{"formula": "orthorhombic SbB₅P₆", "sg": "Amm2", "xc": "DFT (PBE)", "average DOS within approximately ±0.4 eV of the Fermi level [states/eV per atom]": 0.279}
{"formula": "SnSi4Ge5", "sg": "I-4m2", "xc": "GFN1-xTB (tight binding)", "remark": "doubtful: the gap is so narrow that the bands may be inverted", "direction-averaged hole mass m_h (harmonic mean) [m₀]": 0.147}
{"formula": "half-Heusler TmNiSb", "xc": "DFT (PBE)", "magnetic moment [μB/atom]": 0.55}
{"formula": "KBiPb2O6", "sg": "I-42m", "xc": "r²SCAN+rVV10", "E_f [eV per atom]": -1.18}